Computed values

We ran r²SCAN, harmonic on NbO2(OCN) (Cm) and found that its lowest Γ-point optical phonon frequency (r2SCAN, negative if imaginary) is 97 1/cm, its maximum Γ-point phonon frequency ω_max (r²SCAN, no non-analytic term correction) is 2279 1/cm, its r2SCAN frequency of the softest cell-doubling mode (imaginary shown as negative) is -51 1/cm, its largest-magnitude imaginary frequency in the r2SCAN phonon spectrum (shown as negative, 0 if none) is -51 1/cm and its highest frequency in the r²SCAN phonon dispersion is 2387 1/cm.